DFT results

Formula; Space group; Case; Functional; Computed electronic band gap [eV]
Li2PtH6; Fm-3m; +3.6% biaxial strain in the (001) plane; HSE06; 3.9
Sn2Ge2SSe2Te; Pmm2; -; r²SCAN; 0.0
monoclinic K2H2TeS; Cm; -; HSE06; 1.7
ZrMo2O8; P-3m1; -; HSE06+D3; 4.7
tetragonal Ga3AlP4; P-4m2; -; N12; 1.8
monoclinic ScAlN2; C2/m; +1% uniaxial strain parallel to [100]; LAK; 1.4
orthorhombic AuNCO; Cmcm; in the unit cell of AgNCO; rVV10; 0.8
tetragonal MgPt6Ga; P4/mmm; -; HSE03+SOC; 0.0
orthorhombic Tl4Au4Se2TeS; Imm2; -; r²SCAN+SOC; 0.5
BiGaF6; R-3; +1% biaxial strain in the (11-20) plane, other dimensions held; HSE06; 6.1
orthorhombic FeSeS; Pmn21; shear strain of +1.5% between the [010] and [001] directions; HSE06; 1.8
Hg3Zn5S7Se; P3m1; -; optB88-vdW; 0.3